a TaNbC2(11-20) slab [R3m, No. 160] (4.6 Å slab) was studied in r2SCAN meta-GGA, where its surface energy σ equals 3.51 J/m². a ZrNbGa(100) slab [I4/mmm, No. 139] (9.6 Å slab) was studied in r2SCAN+SOC (remark: doubtful: it includes the strain energy of another functional's geometry), where its surface energy σ equals 2.26 J/m². Within HSE06 hybrid DFT, a Na3Ca2TaO6(001) slab [Fddd, No. 70] (9.8 Å slab) is found to have a surface energy σ of 1.02 J/m². Within SOGGA, a CdIn4As4Se(11-20) slab [R3m, No. 160] (4.3 Å slab) is found to have a surface energy σ of 0.43 J/m². The (001) surface of MoSn2O6 [P42/mnm] (19.4 Å film) was studied in MACE-MPA-0 (machine-learned potential), where its surface energy σ equals 0.94 J/m². Within r2SCAN+SOC, a CuInSn(101) slab [P42/mmc, No. 131] (14.6 Å slab) (remark: doubtful: it includes the strain energy of another functional's geometry) is found to have a surface energy σ of 0.63 J/m². a Sc2ZrIn(100) slab [I-4m2, No. 119] (6.5 Å slab) was studied in DFT (PBEsol), where its surface energy σ equals 1.47 J/m². The (100) surface of LaPtAlSi2 [I4mm] (6.5 Å film) was studied in r2SCAN meta-GGA, where its surface energy σ equals 1.11 J/m².